First-principles data

Task: estimate the MS2 result for a 2D slab of CdPbI4 (P2/m) (1-layer-thick film) (remark: doubtful: it includes the strain energy of another functional's geometry).
Answer: heat of formation -0.69 eV/atom

Task: estimate the LAK result for SnPb4Se5 (R-3m) (remark: doubtful: it includes the strain energy of another functional's geometry).
Answer: heat of formation -0.58 eV/atom

Q: What does DFT (PBEsol) give for WMo2GeSi5 (Cm)?
A: The heat of formation is -0.48 eV/atom.

Task: estimate the DFT (PBE) result for MoN (P63/mmc).
Answer: heat of formation -0.42 eV/atom
In the lab, MoN (phase not stated) shows a formation enthalpy of -17 kcal/mol.

Q: What does DFT (PBEsol) give for ordered K0.5Li0.5Ta0.5Nb0.5O3 (R3)?
A: The heat of formation is -2.66 eV/atom.

Task: estimate the rVV10 result for alpha-ZrSi (Pnma) (remark: doubtful: it includes the strain energy of another functional's geometry).
Answer: heat of formation -0.82 eV/atom
As measured, it has a formation enthalpy of -35.3 kcal/mol (B27, 298 K).

Task: estimate the PBE+D3(BJ) result for Al5Ga3P7Sb (Cm).
Answer: heat of formation -0.42 eV/atom

Q: What does DFT (PBEsol) give for NiO (P42/mmc)?
A: The heat of formation is -0.91 eV/atom.
In the lab, NiO (Fm-3m) shows a formation enthalpy of -250 kJ/mol (298 K).

Task: estimate the PBE+D3(BJ) result for a sheet of Sb3GaSe4Te2 (Cm) (1 layer).
Answer: heat of formation -0.17 eV/atom

Q: What does PBE+D3 give for a 2D slab of ordered SnS1.75Se0.25 (Cm) (1-layer-thick film)?
A: The heat of formation is -0.34 eV/atom.

Task: estimate the DFT (r2SCAN) result for InNiPdSb (Pmn21).
Answer: heat of formation -0.32 eV/atom

Task: estimate the DFT-LDA result for a 2D slab of ordered Sn0.5Si0.25Ge0.25Se0.5S1.5 (remark: doubtful: it includes the strain energy of another functional's geometry).
Answer: heat of formation -0.39 eV/atom